First-principles data

Formula & Symmetry & System & Functional & Remark & Result \\
\hline
clean W(110) surface & - & reaction [C2H3O2]* + AlMe2(OiPr) → Me* + [C2H3O2]AlMe(OiPr)* (AlMe2(OiPr) = isopropoxodimethylaluminium) at a full inhibitor layer of acetic acid (bound by AcOH → C2H3O2* + ½ H2; 7.4 per nm²), 1.48 nm² cell & optB88-vdW//r²SCAN+rVV10 & not checked against measurements & adsorbed-product state energy with respect to the isolated reactants 0.36 eV \\
gaseous As(NMe2)2 & - & name: bis(dimethylamido)arsenic & ωB97X-D3(BJ) & - & vibrational zero-point energy 4.488 eV \\
amorphous-like RuO$_2$ layer on Ru(0001) with 3.8 surface OH per nm² (modelling Ru's native oxide) & - & HfCl4 adsorbed on a full inhibitor layer of (dimethylamino)trimethylsilane (bound by SiMe3(NMe2) + H* → SiC3H9* + C2H7N; 2.5 per nm²), 1.57 nm² cell & transition-state theory on optB88-vdW//r²SCAN+rVV10 & not checked against measurements; its electronic state is in doubt; one patch of a glass that a learned potential made; with estimated vibrations & log10 of the rate coefficient for molecular desorption in s⁻¹ at 150 °C 11.4; log10 of the rate coefficient for molecular desorption in s⁻¹ at 250 °C 12.4; log10 of the rate coefficient for molecular desorption in s⁻¹ at 350 °C 13.0 \\
cubic BAs & F-43m & Sb on As's site, neutral & HSE06 (partly with r²SCAN force constants) + T-matrix and Boltzmann transport & the same calculation in r2SCAN missed its lab check & concentration of defects at which the phonon thermal conductivity at room temperature falls by 10% 8.6e+17 cm^-3; concentration of defects at which the phonon thermal conductivity at room temperature falls by 50% 9.5e+18 cm^-3 \\
F on O's site in amorphous In-Zn oxide (In:Zn = 1:5) & - & at an O site originally bonded to Zn at 1.96 Å, Zn at 1.99 Å, Zn at 2.01 Å, Zn at 2.09 Å, Fermi level at the conduction band minimum, against ½F2 and ½O2 & r2SCAN meta-GGA & a learned potential made the glass; not checked against measurements; one site in one model & defect formation energy, q = +1 -1.30 eV \\
electron-impact fragmentation of BH$_2$(AsH$_3$) gas into a rearranged BH(AsH$_3$)⁺ cation and the atomic anion H⁻ & - & - & CCSD(T)//ωB97X-D3(BJ) & not checked against measurements; the neutral has a lower form & thermochemical threshold E$_{th}$(0 K) 9.87 eV \\
Al,Ti-codoped polar orthorhombic (Pca2_1) Hf$_{0.5}$Zr$_{0.5}$O$_2$ with Al on 12.5% and Ti on 6.25% of the cation sites and compensating vacancies on 3.12% of the O sites & - & stress-free, one quasi-random Hf13Zr13Al4Ti2O62 cell, single domain, axis 1 the long one and 3 along the polarization as counted from fluorite & r²SCAN+rVV10 & not checked against measurements; a more distorted form of the stress-free polar phase is lower & C$_{11}$ 246 GPa; C$_{22}$ 343 GPa; C$_{33}$ 314 GPa; C$_{23}$ 113 GPa; C$_{13}$ 47 GPa; C$_{12}$ 109 GPa \\
CuF on Cu(111) & - & - & rev-vdW-DF2 & - & shortest copper-copper bond from adsorbate to surface 2.35 angstrom; shortest F–Cu bond length between adsorbate and surface 2.07 angstrom; adsorbate Cu–F bond length 1.93 angstrom \\
aqueous HF + HCl etch step that breaks the Ge-Si bond of the SiGe model cluster Ge(SiH$_3$)(OH)$_2$-SiH$_3$ & - & 3 further explicit waters, etchant at 1 mol/L, its parts already together, an alternative to the lowest path found, direct path with no adduct & PBE0-D3(BJ)/SMD//B3LYP-D4 & this method missed its lab check; ωB97M-V's barriers for Ge and SiGe are far above those from measured etch rates & Gibbs free energy barrier at 25 °C (largest rise from the reactants or any preceding minimum) 150.0 kJ/mol \\
α-quartz SiO$_2$ & - & B$_{Si}$-F$_{O}$ pair, charge 0, C1 symmetry, local vibrational mode: the 3rd highest of 5, in a phonon gap & r2SCAN meta-GGA & its lab check passed, but had no case like this & Δω$_{harm}$ (¹¹B→¹⁰B at defect B) 7.2 cm⁻¹ \\
a-Si$_3$N$_4$ with 4.3 NH$_2$/nm² and 4.3 NH/nm² & - & reaction Ru(tmm)(CO)3 → Ru(tmm)(CO)2* + CO (Ru(tmm)(CO)3 = tricarbonyl(trimethylenemethane)ruthenium) at a full inhibitor layer of butanal (bound by butanal → C4H8O*; 0.9 per nm²), 1.16 nm² cell & r²SCAN+rVV10 & an unconfirmed saddle; one patch of a glass that a learned potential made; the slab has a lower form & d$_{TS}$(Ru–N), reacting atoms 2.97 angstrom; d$_{TS}$(Ru–C), reacting atoms 2.64 angstrom \\
Al1 Ru1 & Pm-3m, No. 221 & unsupported (110) film with a thickness of 2.95 nm, made, 14 atomic layers & r2SCAN meta-GGA & magnetic here, unlike the bulk, perhaps spuriously; functionals differ widely on its moments & DOS at E$_F$ 0.779 states/(eV atom) \\
interstitial La in 42% H a-SiC:H & - & charge +1, Fermi level at mid-gap, mean over cells' lowest sites & DD-PBE0 on r²SCAN geometries & not checked against measurements; the glass is a bond-switching model & solution energy relative to a free lanthanum atom -3.44 eV \\
Sr and Zr co-doped wurtzite AlN (4.17% and 4.17% of cation sites, respectively) & - & stress-free, one quasi-random Al44Sr2Zr2N48 cell & HSE06 hybrid DFT & this method missed its lab check & calculated band gap (counting any defect levels) 4.49 eV \\
initially bare amorphous InGaZnO4, after replacing 6.0 O per nm² by S & - & reaction O(surface) + 1/2 S2(g) → S(surface) + 1/2 O2(g), 1.16 nm² cell & rev-vdW-DF2//r²SCAN+rVV10 & not checked against measurements; a rebuilt layer, which a real surface needn't reach; one patch of a glass that a learned potential made & integral reaction energy at this coverage, averaged from zero coverage 0.63 eV \\
gaseous IrOF & - & name: fluorooxoiridium & binary-encounter-Bethe (BEB) theory on Hartree-Fock orbitals with an ωB97M-V threshold & not checked against measurements; Hartree-Fock's electronic state may differ from DFT's & 12 eV total electron ionisation (EI) cross-section 0.140 Å²; 15 eV total electron ionisation (EI) cross-section 0.538 Å²; 20 eV total electron ionisation (EI) cross-section 1.68 Å²; 30 eV total electron ionisation (EI) cross-section 3.80 Å²; 50 eV total electron ionisation (EI) cross-section 5.81 Å²; 70 eV total electron ionisation (EI) cross-section 6.50 Å² \\